r²SCAN gives Ti3RhPt2Ge3 in Imm2 an E<sub>compound</sub> − E<sub>competing</sub> phases of 47 meV/atom and an electronic density of states at the Fermi level N(E<sub>F</sub>) of 0.84 per eV per atom.

r2SCAN+rVV10 gives Na<sub>2</sub>CuAlP<sub>2</sub> in P-4m2 an E<sub>compound</sub> − E<sub>competing</sub> phases of 11 meV/atom.

r2SCANh gives CuBe<sub>2</sub>AlSe<sub>4</sub> in I-4 an E<sub>compound</sub> − E<sub>competing</sub> phases of 17 meV/atom.

r2SCAN+rVV10 predicts that Rb<sub>3</sub>AlC<sub>8</sub>Cl<sub>6</sub> in P1 has an E<sub>compound</sub> − E<sub>competing</sub> phases of 24 meV/atom.

rev-vdW-DF2 gives NH<sub>4</sub>Cl<sub>3</sub> in R3m an E<sub>compound</sub> − E<sub>competing</sub> phases of 17 meV/atom.

r²SCAN gives NaW<sub>2</sub>O<sub>6</sub> in P4/mmm an E<sub>compound</sub> − E<sub>competing</sub> phases of -1 meV/atom and an electronic density of states at the Fermi level N(E<sub>F</sub>) of 0.15 per eV per atom.

r²SCAN predicts that UPS in P4/nmm has an E<sub>compound</sub> − E<sub>competing</sub> phases of 12 meV/atom.

r2SCAN+rVV10 gives Rb2KYBr6 in P42/m an E<sub>compound</sub> − E<sub>competing</sub> phases of -1 meV/atom.

GGA-PBE gives YPdPb in F-43m an E<sub>compound</sub> − E<sub>competing</sub> phases of 42 meV/atom.

r2SCAN+U predicts that Ba<sub>7</sub>Mo<sub>2</sub>Tc<sub>4</sub>O<sub>21</sub> in R-3m has an E<sub>compound</sub> − E<sub>competing</sub> phases of 9 meV/atom.

r2SCAN+U predicts that Li<sub>2</sub>FeO<sub>3</sub> in Cc has an E<sub>compound</sub> − E<sub>competing</sub> phases of 5 meV/atom.

r²SCAN predicts that Sm<sub>4</sub>Fe<sub>3</sub>PdO<sub>12</sub> in P2<sub>1</sub>/c has an E<sub>compound</sub> − E<sub>competing</sub> phases of 28 meV/atom.

r²SCAN predicts that LuSbO<sub>4</sub> in C2/c has an E<sub>compound</sub> − E<sub>competing</sub> phases of 43 meV/atom.

r2SCAN+U+rVV10 predicts that Ba<sub>3</sub>Sr<sub>4</sub>V<sub>2</sub>O<sub>11</sub> in I4/mmm has an E<sub>compound</sub> − E<sub>competing</sub> phases of 32 meV/atom.

r2SCAN+U predicts that LiVCl3 in R3c has an E<sub>compound</sub> − E<sub>competing</sub> phases of 30 meV/atom.